First-principles data

* bare W(110) versus hydroxylated monoclinic ZrO2(-111), with 4.5 bridging OH per nm², initial uptake of tetrakis(dimethylamido)hafnium after the inhibitor 3-hexyne (100 Pa; a layer with a one-molecule gap in each cell wherever it stays), at 10 Pa precursor: transition-state theory on rev-vdW-DF2//r²SCAN+rVV10 (no better than guessing on published processes) (remark: this method missed its lab check on sticking probabilities; first steps on ideal surfaces, not a film's selectivity; this approach missed its lab check on selectivity; uptake on W(110) is rough; uptake on ZrO2 is rough) log10 of the uptake rate ratio of W(110) to ZrO2 at 150 °C -10.4, log10 of the uptake rate ratio of W(110) to ZrO2 at 250 °C -10.5, log10 of the uptake rate ratio of W(110) to ZrO2 at 350 °C -10.5